Computed values

With GGA-PBEsol, we obtain for Nb3HfO8 in Immm a formation energy of -2.81 eV/atom. Calculations on YSeH in P-6m2, #187 with PET-MAD-S 1.6 (machine-learned potential) yield a formation energy of -1.65 eV/atom. Calculations on InSb3Se3Te3 in Cm, #8 with MACE-MPA-0+D3(BJ) (machine-learned potential) yield a formation energy of -0.25 eV/atom. Calculations on Ni2GaSb in Pmn2_1, #31 with GGA-PBE (remark: doubtful: it includes the strain energy of another functional's geometry) yield a formation energy of -0.16 eV/atom.